With PBEsol on HSE06 geometries, we obtain for N on Si's site next to S on Si's site in diamond cubic Si (Fd-3m) (charge 0, spin 1/2, about C3v symmetry, nucleus: Si with 4 Si at 2.35 to 2.41 Å, 5.92 Å from the atom with the most spin, mean of 6 alike) (remark: the cell is far too small for this state; sensitive to the k-mesh) an integrated spin magnetization in the atom's Voronoi volume of 0.007 electrons.
Calculations on an O atom (bonded to 2 In and 2 Zn; 2.87 Å from the defect) at interstitial H (charge +1; as a hydroxyl; nearest metals Zn at 2.4 Å, In at 2.8 Å, In at 2.8 Å, In at 2.9 Å and In at 3.2 Å) in amorphous In-Zn oxide (In:Zn = 2:1) with r2SCAN (remark: such values missed their lab check; a learned potential made the glass; the sign means little, as η is near 1) yield a ¹⁷O C_Q of -1.75 MHz and a η<sub>Q</sub> of 0.99.
With HSE06-D3(BJ)//r²SCAN+rVV10 with a ωB97M-V cluster correction, we obtain for the etch step (*Ge)2(*GeH)Ge• + COF2(g) → (*Ge)2(*GeH)GeF + COF(g) (the dangling bond taking F from COF2) on H-terminated Ge(100)-(2×1) (one H per dimer atom) (1.28 nm² cell) (remark: not checked against measurements) an energy of adsorption before reaction (negative = favourable) of -0.22 eV, an energy of the separated products relative to the separated reactants of 0.51 eV, an adsorbed product complex energy with respect to the isolated reactants of 0.23 eV and a desorption energy E<sub>des</sub> of the volatile product of 0.28 eV.
With r2SCAN, we obtain for CdTe (F-43m) (in compression along [111], other stresses relaxed) a length of the most stretched Cd–Te bond at 0% compressive strain of 2.838 angstrom, a length of the most stretched Cd–Te bond at 0.8% compressive strain of 2.836 angstrom, a length of the most stretched Cd–Te bond at 2% compressive strain of 2.834 angstrom, a length of the most stretched Cd–Te bond at 4% compressive strain of 2.830 angstrom, a length of the most stretched Cd–Te bond at 6% compressive strain of 2.828 angstrom and a length of the most stretched Cd–Te bond at 8% compressive strain of 2.827 angstrom.
Calculations on the reaction Si-O + HF → Si-F + H-O of one molecule with one Si-O bond in vitreous La<sub>2</sub>Si<sub>2</sub>O<sub>7</sub> (at one 1.66 Å bond picked as typical, with the attacked Si bonded to 4 O, and the leaving O to 2 Si at an angle of 118° to the bond) with r²SCAN on r²SCAN+rVV10 geometries (remark: not checked against measurements; a learned potential made the glass; other bonds change too; the search is unsure in glasses with a metal) yield a pre-reaction complex (PRC) formation energy from the free gas molecule and the empty glass host of 0.20 eV.
Calculations on an O atom (bonded to 2 In and 1 Ga; 3.27 Å from the defect) at an O vacancy (charge 0; the missing O was bonded to 3 In and 1 Ga; nearest metals In at 1.7 Å, In at 2.0 Å, Ga at 2.4 Å, In at 2.7 Å and In at 3.6 Å) in non-crystalline In-Ga oxide of metal composition In:Ga = 3:1 with LAK on r²SCAN geometries (remark: such values missed their lab check; a learned potential made the glass) yield a ¹⁷O C_Q of 3.72 MHz.
Calculations on an ordered monolayer of the carboxylic acid C13H23F3O2 (R-COOH → RCOO* + ½ H2, R = 12,12,12-trifluorododecyl) on bare Co(0001) surface (3.17 molecules per nm², 1 per cell) with optB88-vdW on rev-vdW-DF2 geometries (remark: not checked against measurements) yield a grafting energy per molecule from the vapour onto the ungrafted surface (favourable when negative) of -2.45 eV.
Calculations on single Ca atom on unsupported 1H-phase MoTe<sub>2</sub> monolayer with one substitutional O at an upper-face Te site with HSE06+rVV10 on r²SCAN+rVV10 geometries (remark: the same calculation in r2SCAN+rVV10 missed its lab check) yield a binding strength at the deepest site, measured from the isolated atom (positive if bound) of 3.19 eV, an energy of the transition state for crossing the sheet, with the free atom as zero of 0.16 eV, a ΔE at the most stable site, relative to an adatom on the defect-free sheet of -1.80 eV and an energy at the through-sheet saddle point with respect to an adatom on the defect-free sheet of 1.55 eV.